First-principles data

compound & space group & functional & volume [Å³ per atom] \\
\hline
Mo$_3$ReC$_4$ & P$\bar{6}$m2 & r2SCAN meta-GGA & 10.2 \\